When W-O bond breaking by H2O, with assistance from NH3, in the water-solvated WO2(OH)-OWO2OH cluster model of WO3 (3 further explicit waters, etchant at 1 mol/L, hydrolysis) is calculated with ωB97M-V/C-PCM//B3LYP-D4 (remark: this method missed its lab check; the change with temperature is unreliable; the vibrations don't confirm a saddle; the metal has fewer neighbors than in many solids, so may react far more easily than its film; the metal may hold too few waters; ωB97M-V's barriers on metals are below measured ones; forms with a further bridge, which can be much lower, were left out), the decadic logarithm of the Eyring–Polanyi rate per bond in s⁻¹ at 80 °C with etchant at 1 mol dm⁻³ is 6.7.

We ran binary-encounter-Bethe (BEB) theory on G0W0 levels//ωB97X-D3(BJ) on gaseous Pb(OH)4 (name: tetrahydroxolead) (remark: not checked against measurements; too low, as an outer core shell is left out) and found that its total electron impact ionisation cross-section at 100 eV is 11.5 Å², its total electron impact ionisation cross-section at 200 eV is 9.67 Å², its total electron impact ionisation cross-section at 500 eV is 5.94 Å² and its total electron impact ionisation cross-section at 1000 eV is 3.67 Å².

We ran DFT (r2SCAN) on an O atom (bonded to 2 In, 1 Ga and 1 Zn; 3.22 Å from the defect) at interstitial H (charge -1; as H on metal; nearest metals In at 1.8 Å, In at 2.2 Å, Zn at 2.8 Å, In at 3.2 Å and Ga at 3.4 Å) in non-crystalline In–Ga–Zn oxide with [In]:[Ga]:[Zn] = 3:2:1 (remark: such values missed their lab check; a learned potential made the glass; usually not the lowest form at this charge) and found that its nuclear quadrupole coupling constant C_Q of ¹⁷O is -2.51 MHz and its asymmetry η_Q of the quadrupole coupling tensor is 0.51.

When vacancy-assisted K migration in zirconium (P63/mmc) (on Zr's site, paired with a vacancy of Zr) is calculated with PBEsol on r2SCAN geometries (remark: not checked against measurements), the barrier to long-range 3D migration is 0.95 eV, the energy of the highest solute–vacancy exchange transition state above the lowest-energy solute–vacancy pair is 0.95 eV and the impurity–vacancy binding energy (positive if attractive) is 0.61 eV.

When a surface N atom (bonded to 2 H, and to O of the adsorbate; donating an H bond to O; 2.0 Å above the adsorbate-free surface's top heavy atom) beside reacted O3 (split into HO2 (with H from the slab, on Hf) and H2NO (with NH2 from the slab, with no bond to the surface)) on aminated (001)-oriented monoclinic HfO2 with surface densities of 3.8 nm⁻² for bridging NH2 and 3.8 nm⁻² for bridging OH (coverage 0.95 per nm²) is calculated with r2SCAN+rVV10 (remark: the surface is metastable, as it has a lower form; other products may be lower), the shortest N–H bond is 1.03 Å, the maximum N–H bond length is 1.08 Å, the distance from surface N to the bonded O atom of the adsorbate is 1.22 Å and the H···O distance as donor D in D–H···O is 1.54 Å.

We ran LAK with a full core hole on r2SCAN geometries on a hydroxyl's O at interstitial H (charge +1) in amorphous In-Ga-Zn oxide (In:Ga:Zn = 2:2:1) (remark: such values missed their lab check; a learned potential made the glass; some sites include a lasting rearrangement of the glass) and found that its centre of gravity of the oxygen K-edge absorption spectrum over 528–548 eV, with 1 eV broadening and calibration to the measured peak of ZnO, averaged across 33 sites is 539.44 eV, its spectral centre of mass of the O K-edge absorption (528 to 548 eV, 1 eV smearing, calibrated using the measured peak of ZnO, minimum among 33 sites) is 538.94 eV, its centre of gravity of the oxygen K-edge X-ray absorption from 528 to 548 eV, with 1 eV broadening and the energy scale set by the measured ZnO peak, largest of 33 site values is 540.22 eV, its O K-edge NEXAFS centroid variability between sites (1 SD, n = 33) is 0.28 eV and its spectral center of mass of the oxygen K-edge XAS within 528–548 eV, after 1 eV broadening and alignment to the measured ZnO peak, mean over the 3 oxygen sites 2-fold coordinated by gallium is 539.75 eV.

When a S_{Si}-Se_{Si} pair in diamond cubic silicon (Fd-3m) (net spin 0 μB at charge +2 and 1 μB at charge +1) is calculated with HISS (remark: such values missed their lab check), the vertical transition energy for radiative electron capture, initial charge state +2 is 0.34 eV, the vertical photoionisation energy for electron release from charge state +1 is 0.38 eV, the vertical luminescence energy for valence-band hole capture, initial defect charge +1 is 1.04 eV and the vertical excitation energy from the VBM to the defect level, initial charge state +2 is 1.08 eV.

We ran r2SCAN+rVV10 on the reaction O-H* + Sn(iPr)(NMe2)3 → O-Sn(iPr)(NMe2)2* + HNMe2 (first ligand exchange) on hydroxylated (111) surface of bixbyite-type In2O3, bearing 3.4 bridging OH groups per square nanometre (1.78 nm² cell) (remark: this method missed its lab check on barriers; the path ends above the lowest product, and the step's own rise may be far lower) and found that its energetic span of the reaction path, desorption included (largest rise from any state to a later one) is 0.90 eV.

When the Mg_W substitutional defect at the (114) symmetric [1-10]-tilt grain boundary in C11b WSi2 (one solute atom per 0.82 nm²) is calculated with RPBE (remark: not checked against measurements), the impurity segregation energy at the most favourable site with respect to a substitutional lattice site in bulk WSi2 (negative = exothermic) is -1.24 eV.

When the band of the O-H stretch of weakly hydrogen-bonded OH bonded to Si (the lower in wavenumber of 2 such; 3 modes per cell) at the reacting site before the step O-SiMe3* + AlCl3 → O-AlCl2* + SiMe3Cl (earlier: SiMe3(NMe2) binds at O-H and loses NMe2 as HNMe2) on α-cristobalite SiO2(101) with 4.9 single silanols per nm² (1.6 nm² cell) is calculated with rev-vdW-DF2 (remark: not checked against measurements), the out-of-plane IR intensity per cell is 46 km/mol.

We ran G0W0@ωB97X-D3(BJ)//ωB97X-D3(BJ) on gaseous SiHMeCl2 (name: dichloro(methyl)silane) (remark: not checked against measurements) and found that its binding energy of occupied level 8, counted from the highest, with levels of like energy grouped is 23.3 eV, its binding energy of occupied level 9, counted from the highest, with levels of like energy grouped is 25.2 eV and its binding energy of occupied level 10, counted from the highest, with levels of like energy grouped is 25.9 eV.

When the alpha-PbO2-type polymorph of TiO2 with 1 gallium and 1 antimony co-substituted for titanium in every 16 formula units (lowest arrangement found, stress-free, space group P1) is calculated with HSE06 on r2SCAN+rVV10 geometries (remark: not checked against measurements; the α-PbO2-type cell's phonons weren't tested), the calculated E_gap is 4.06 eV.